Crystal	Functional	Energy referenced to the starting point [eV]
Si: silicon with 1 As and 2 C added, and 2 Si removed, structure bd0814	PBEsol	0.13